First-principles data

Crystal  System  Method  Remark  Et − Ev (-1/-3), In₀.₅Ga₀.₅As [eV]
an As vacancy near the interface of Al2O3 on cation-terminated In0.5Ga0.5As(001)  4.9 Å into the In0.5Ga0.5As from interface 1, the upper cation-terminated (001) face of In0.5Ga0.5As against Al2O3  DFT (r2SCAN)  one site in one model; one charge is only metastable; the defect moves or rebonds away from this site; the same calculation in HSE06 missed its lab check  0.89